Calculated properties

1. reaction Ni(EtCp)2* → Ni(EtCp)* + (EtCp)* on Al/Ni-terminated NiAl(110) precovered with 12.2 Al per nm², slab area 1.64 × 10⁻¹⁴ cm² per cell: RPBE//rev-vdW-DF2 (remark: DFT didn't follow the whole path) activation energy (E_a) relative to the adsorbed reactant state 0.99 eV, transition-state energy referenced to the vapour-phase reactant 0.89 eV
2. SiH2Cl2* → SiH2Cl* + Cl* on Si-precovered Co/Si-terminated CoSi(100) (13.7 Si/nm²), slab area 1.17 × 10⁻¹⁴ cm² per cell: r²SCAN+rVV10//rev-vdW-DF2 (remark: the same calculation in rev-vdW-DF2 missed its lab check on clean surfaces' barriers; the slab's lower magnetic state isn't used) activation energy (E_a) relative to the adsorbed reactant state 0.73 eV, activation barrier for the back reaction starting from separately adsorbed products 1.78 eV, transition-state energy referenced to the vapour-phase reactant 0.32 eV
3. reaction CO* → C* + O* on Si-terminated tetragonal WSi2(112) precovered with 9.6 CO per nm², slab area 1.24 × 10⁻¹⁴ cm² per cell: rev-vdW-DF2 (remark: this method missed its lab check on clean surfaces' barriers; the surface itself rearranges; an adsorbed state may be short-lived; the layer has a lower arrangement that the search missed; the search may have missed a lower arrangement of the layer; may include a further rebuilding of the surface; the layer is metastable) activation energy (E_a) relative to the adsorbed reactant state 0.98 eV
4. reaction Al(EtCp)Cl* → Al(EtCp)* + Cl* on Al-terminated Ni2Al3(10-11): RPBE//rev-vdW-DF2 (remark: the top lies below the separated reactants or products) activation energy (E_a) relative to the adsorbed reactant state -0.13 eV
5. Hf(NH2)Br4* → Hf(NH2)Br3* + Br* on Hf/N-terminated HfN(100): optB88-vdW//rev-vdW-DF2 (remark: the same calculation in rev-vdW-DF2 missed its lab check) activation energy (E_a) relative to the adsorbed reactant state 0.46 eV
6. reaction Ir(EtCp)(chd)* → Ir(EtCp)* + chd* on Ir(111) precovered with 7.4 O per nm², 1.61 nm² cell, chd: 1,3-cyclohexadiene: RPBE//rev-vdW-DF2 (remark: includes a transfer of charge that depends on the cell, and is probably overstated; an adsorbed state may be short-lived; DFT didn't follow the whole path; the reactant is unbound in this method, so this means little) activation energy (E_a) relative to the adsorbed reactant state 1.99 eV
7. HCHO* dissociation to CH2* + O* on F/Mo(110) with 10.7 F atoms/nm², slab area 1.12 × 10⁻¹⁴ cm² per cell: rev-vdW-DF2 (remark: this method missed its lab check on clean surfaces' barriers; the layer rearranges into a higher form than its reference, and a lower one may exist; the layer has a lower arrangement that the search missed) activation energy (E_a) relative to the adsorbed reactant state 0.47 eV, activation barrier for the back reaction starting from separately adsorbed products 1.91 eV
8. reaction Al(C2H5)2(EtCp)* → Al(C2H5)2* + (EtCp)* on Al/Ru-terminated RuAl(110): RPBE//rev-vdW-DF2 (remark: an adsorbate's ring lies on the surface, and has nearly left its metal) activation energy (E_a) relative to the adsorbed reactant state 0.04 eV
9. reaction Ru(acac)2(CO)2* → Ru(acac)(CO)2* + acac* on Ru(0001) precovered with 5.7 CO per nm², 1.59 nm² cell, acac: acetylacetonate: r²SCAN+rVV10//rev-vdW-DF2 (remark: the same calculation in rev-vdW-DF2 missed its lab check on clean surfaces' barriers; a lower path may have been missed; DFT didn't follow the whole path) activation energy (E_a) relative to the adsorbed reactant state 1.11 eV
10. the reaction Al(C2H5)3* → Al(C2H5)2* + C2H5* on Al-terminated Al3Ti(110) precovered with 5.0 C2H5 per nm², 1.4 nm² cell: rev-vdW-DF2 (remark: this method missed its lab check on clean surfaces' barriers; it may split as it lands; the layer rearranges into a higher form than its reference, and a lower one may exist; further bonds break past the saddle) activation energy (E_a) relative to the adsorbed reactant state 1.24 eV
11. Al(N(CH3)2)3Cl* ⟶ Al(N(CH3)2)2Cl* + N(CH3)2* over Al-terminated D023-ZrAl3(110): RPBE//rev-vdW-DF2 activation energy (E_a) relative to the adsorbed reactant state 0.34 eV
12. scission of surface-bound CHCHCCCHCHCCH into surface-bound CHCCHCHCC and C2H2 on Rh(100): RPBE//rev-vdW-DF2 activation energy (E_a) relative to the adsorbed reactant state 1.03 eV
13. the reaction Si2H6* → SiH3SiH2* + H* on Si-terminated NbSi2(10-12) precovered with 16.3 F per nm², 1.53 nm² cell: rev-vdW-DF2 (remark: this method missed its lab check on clean surfaces' barriers; the surface itself rearranges; it may split as it lands; the layer has a lower arrangement that the search missed; the layer rearranges into a higher form than its reference, and a lower one may exist; may include a further rebuilding of the surface) activation energy (E_a) relative to the adsorbed reactant state 1.56 eV
14. decomposition of AlCl* to Al* and Cl* on the (110) surface of RhAl, Al/Rh-terminated and precovered with 7.9 P per nm², slab area 1.01 × 10⁻¹⁴ cm² per cell: r²SCAN+rVV10//rev-vdW-DF2 (remark: the same calculation in rev-vdW-DF2 missed its lab check on clean surfaces' barriers; the surface itself rearranges; the layer rearranges into a lower form than its reference; the layer has a lower arrangement that the search missed; the barrier may be too high, as the path starts above the reactants' lowest state; counts from the reactant's rearranged layer; the top may be too high, as its layer is in a higher form than the reactant's; the search may have missed a lower arrangement of the layer) activation energy (E_a) relative to the adsorbed reactant state 2.33 eV
15. reaction SiH3Cl* → SiH2Cl* + H* on Si-terminated NiSi2(111) precovered with 5.2 CH2CHCH2 per nm², slab area 1.15 × 10⁻¹⁴ cm² per cell: rev-vdW-DF2 (remark: this method missed its lab check on clean surfaces' barriers; the surface itself rearranges; the layer has a lower arrangement that the search missed; the layer rearranges into a higher form than its reference, and a lower one may exist; the search may have missed a lower arrangement of the layer) activation energy (E_a) relative to the adsorbed reactant state 1.40 eV, activation barrier for the back reaction starting from separately adsorbed products 2.08 eV
16. SiClN(CH3)2(ads) → N(CH3)2(ads) + SiCl(ads) on HfSi(210) (Si termination, cell axes b < c < a): RPBE//rev-vdW-DF2 activation energy (E_a) relative to the adsorbed reactant state 0.96 eV
17. SiF3I* → SiF2I* + F* on the Ni/Si-terminated NiSi(010) surface (lattice parameters b < a < c): optB88-vdW//rev-vdW-DF2 (remark: the same calculation in rev-vdW-DF2 missed its lab check; the path may rise further; only an estimate, as no saddle converged) activation energy (E_a) relative to the adsorbed reactant state 0.27 eV, transition-state energy referenced to the vapour-phase reactant -0.20 eV
18. the reaction Al(dmap)(CH3)2* → Al(dmap)(CH3)* + CH3* on Al-terminated θ-CuAl2(001) precovered with 3.3 dmap per nm², 1.83 nm² cell, dmap: 1-dimethylamino-2-propoxide: RPBE//rev-vdW-DF2 (remark: the surface itself rearranges; the layer rearranges into a higher form than its reference, and a lower one may exist; the reactant is unbound in this method, so this means little) activation energy (E_a) relative to the adsorbed reactant state 3.52 eV
19. the reaction Mo((CH3)3CN)2(NH)* → Mo((CH3)3CNH)((CH3)3CN)N* on Mo/N-terminated β-Mo2N(001): rev-vdW-DF2 (remark: this method missed its lab check) activation energy (E_a) relative to the adsorbed reactant state 1.65 eV
20. the reaction cyclo[CH(SiCl3)CHCHCHCH]* → cyclo[CH(SiCl2)CHCHCHCH]* + Cl* on Si-terminated ZrSi2(021) (axes c < a < b): RPBE//rev-vdW-DF2 (remark: DFT didn't follow the whole path) activation energy (E_a) relative to the adsorbed reactant state 1.61 eV, transition-state energy referenced to the vapour-phase reactant 1.62 eV
21. SiH3Cl* → SiH3* + Cl* on the Si-terminated MnP-type RhSi(011) surface (b < a < c setting) with 12.6 Si nm⁻² preadsorbed, slab area 1.58 × 10⁻¹⁴ cm² per cell: rev-vdW-DF2 (remark: this method missed its lab check on clean surfaces' barriers; the search may have missed a lower arrangement of the layer) activation energy (E_a) relative to the adsorbed reactant state 0.46 eV, transition-state energy referenced to the vapour-phase reactant 0.11 eV
22. SiClI2* → SiClI* + I* on Co/Si-terminated CoSi2(110): rev-vdW-DF2 (remark: this method missed its lab check; the saddle has no imaginary mode on a rigid slab) activation energy (E_a) relative to the adsorbed reactant state 0.11 eV
23. HCl* → Cl* + H* on Si-terminated Mo3Si(110) with 8.9 Cl/nm² preadsorbed, slab area 1.35 × 10⁻¹⁴ cm² per cell: r²SCAN+rVV10//rev-vdW-DF2 (remark: the same calculation in rev-vdW-DF2 missed its lab check on clean surfaces' barriers; the layer rearranges into a higher form than its reference, and a lower one may exist) activation energy (E_a) relative to the adsorbed reactant state 1.29 eV, activation barrier for the back reaction starting from separately adsorbed products 1.27 eV, transition-state energy referenced to the vapour-phase reactant 0.99 eV
24. the reaction Sc(MeCp)3* → Sc(cyclo[C(CH2)CHCHCHCH])(MeCp)2* + H* on Al/Sc-terminated Al3Sc(111) precovered with 2.5 CH3CH(CH2)CH3 per nm², 2.03 nm² cell: r²SCAN+rVV10//rev-vdW-DF2 (remark: the same calculation in rev-vdW-DF2 missed its lab check on clean surfaces' barriers; the surface itself rearranges; the layer rearranges into a higher form than its reference, and a lower one may exist) activation energy (E_a) relative to the adsorbed reactant state 1.44 eV, transition-state energy relative to that on the clean surface, both referenced to the gas phase 0.22 eV
25. the reaction AlH2(N(CH3)2)* → AlH(N(CH3)2)* + H* on Al/Cu-terminated η2-CuAl(001) (axes b < c < a): RPBE//rev-vdW-DF2 activation energy (E_a) relative to the adsorbed reactant state 0.69 eV, transition-state energy referenced to the vapour-phase reactant -0.92 eV
26. the reaction SiCl4* → SiCl3* + Cl* on Ni-terminated δ-Ni2Si(100) (axes b < a < c) precovered with 3.8 SiCl per nm², 1.05 nm² cell: rev-vdW-DF2 (remark: this method missed its lab check on clean surfaces' barriers; the saddle is mainly another motion than the bond's breaking) activation energy (E_a) relative to the adsorbed reactant state 0.50 eV, activation barrier for the back reaction starting from separately adsorbed products 1.52 eV
27. the reaction Si2Cl6* → 2 SiCl3* on Si-terminated IrSi(011) (axes b < a < c) precovered with 5.1 F per nm², 1.57 nm² cell: RPBE//rev-vdW-DF2 (remark: only an estimate, as no saddle converged; the reactant is unbound in this method, so this means little) activation energy (E_a) relative to the adsorbed reactant state 2.99 eV
28. dissociation of adsorbed cyclopentadienylaluminium dichloride into adsorbed AlCl2 and adsorbed cyclopentadienyl on the (110) surface of Al/Ir-terminated IrAl: RPBE//rev-vdW-DF2 (remark: an adsorbate's ring lies on the surface, and has nearly left its metal) activation energy (E_a) relative to the adsorbed reactant state 0.81 eV
29. reaction Si(CH3)2(N(C(CH3)(NCH(CH3)2))(CH(CH3)2))* → iPr-amd* + Si(CH3)2* on Co(0001), iPr-amd: N,N'-diisopropylacetamidinate: optB88-vdW//rev-vdW-DF2 (remark: the same calculation in rev-vdW-DF2 missed its lab check) activation energy (E_a) relative to the adsorbed reactant state 0.69 eV
30. the reaction SiH3N(CH3)2* → SiH2N(CH3)2* + H* on Si-terminated C54-TiSi2(111) precovered with 1.7 C6H6 per nm², 1.82 nm² cell: r²SCAN+rVV10//rev-vdW-DF2 (remark: the same calculation in rev-vdW-DF2 missed its lab check on clean surfaces' barriers) activation energy (E_a) relative to the adsorbed reactant state 0.08 eV